Calculated properties

With r2SCAN + harmonic transition-state theory, we obtain for Ar hopping between interstitial positions in cubic platinum dialuminide (PtAl2) (Fm-3m) (resting configuration: Ar substitutes for Pt and expels it, in Ar gas at 1 bar, ideal dilute solution without compound formation) (remark: not checked against measurements; the lowest interstitial has a host atom off its site, which may take a high barrier to reach; in the undisturbed crystal it would dissolve less, bind to vacancies much more strongly and perhaps move faster; the saddle has a very soft mode, so its vibrations are rough; one saddle of the network is mostly a move of host atoms, with an assumed prefactor; reaching this path from the most stable site may cost more) a log₁₀ of the permeability Φ (atoms m⁻¹ s⁻¹) at 100 °C of -71.7, a log₁₀ of the permeability Φ (atoms m⁻¹ s⁻¹) at 400 °C of -32.5 and a log₁₀ of the permeability Φ (atoms m⁻¹ s⁻¹) at 800 °C of -14.3.
Calculations on GaEt3 adsorbed on fluorinated anatase TiO2(101), with 5.2 terminal F and 5.2 bridging F per nm² (0.86 intact molecules per nm²) with r2SCAN+rVV10 (remark: partly dissociated, with a bond stretched by over 18%; the gap nearly closes, so it's sensitive to the cell and method) yield an adsorbate net charge from Bader analysis of 0.93 e, a change in vacuum level on adsorption of -2.04 eV and an absolute Hirshfeld spin moment of the adsorbate of 1.01 μB.
Calculations on the oxidative reaction between the HO2⁻ ion and the Si–H bond of SiH(SiH3)2–H (a molecular model of silicon) in aqueous medium (stepwise oxidation mechanism, 2 additional explicit waters, etchant concentration 1 mol/L) with DLPNO-CCSD(T)/CBS//B3LYP-D4 plus ωB97M-V/SMD solvation (remark: this method missed its lab check) yield an activation free energy at 25 °C (largest rise from the reactants or any earlier minimum) of 73.9 kJ/mol and a log10 of the per-bond transition state theory rate in s⁻¹ at 25 °C in 1 M etchant of -0.1.
With r²SCAN, we obtain for an O atom (bonded to 2 In, 1 Ga and 1 Zn; 3.48 Å from the defect) at an O vacancy holding one H (charge -1; as H on metal; the missing O was bonded to 3 In and 1 Zn; nearest metals In at 1.8 Å, In at 2.2 Å, Zn at 2.2 Å, In at 2.3 Å and Zn at 3.7 Å) in a-InGaZnO (In:Ga:Zn = 2:1:2) (remark: not checked against measurements; a learned potential made the glass; it may ionize in a larger cell; metals trap two of the electrons, and in HSE06 such forms are almost never as stable as charge +1; without the cell's charged background, about 0.2 eV higher per unit of positive charge; with the core hole its sign may differ) an O 1s binding energy shift in the initial-state approximation, relative to the O mean in the pristine film of -0.43 eV and an initial-state oxygen 1s core-electron binding energy minus that of the same atom without the defect of -0.07 eV.